revPBE+D3(BJ) run on In3AlGa2Se6, freestanding sheet (remark: doubtful: it includes the strain energy of another functional's geometry) finished: E_mix (reference: InGaSe2 and InAlSe2 sheets of the same type) = -2.690 meV per atom